{"compound": "α-cristobalite SiO₂(101) with a single-silanol density of 4.9 nm⁻²", "system": "band of the bend of CH bonded to two C and Ir (mixed with the Si-O stretch of OH bonded to Si; the 3rd highest in wavenumber of 5 such; one mode per cell) at the reacting site after the step O-H* + Ir(MeCp)(chd) → O-Ir(chd)* + MeCpH (chd = 1,3-cyclohexadiene), slab model with a cell area of 1.6 nm²", "method": "PBEsol", "remark": "not checked against measurements; the product may have lower forms", "out-of-plane IR intensity per cell [km/mol]": 120}
{"compound": "Si(110) covered with hydrogen except at the reacting site", "system": "band of the umbrella of GeH3 bonded to Si (mixed with the umbrella of GeH3 bonded to Ge; one mode per cell) at the reacting site after the step Ge2H6(g) → GeH3* + GeH3* (at two bonded surface atoms (bare Si and bare Ge)), slab model with a cell area of 1.3 nm²", "method": "PBEsol", "remark": "not checked against measurements; the product may have lower forms; rough, from few k-points", "absolute IR intensity A per cell (E ∥ surface, both directions summed) [km/mol]": 11}
{"compound": "clean Ru(0001)", "system": "band of the in-plane vibration of H bonded to three Ru (mixed with the up-and-down vibration of H bonded to three Ru; the higher in wavenumber of 2 such; one mode per cell) at the reacting site after the step C5H5* → C5H4* + H* (earlier: Cp is adsorbed alone), slab model with a cell area of 1.0 nm²", "method": "rev-vdW-DF2", "remark": "not checked against measurements; the product may have lower forms", "out-of-plane IR intensity per cell [km/mol]": 0.7}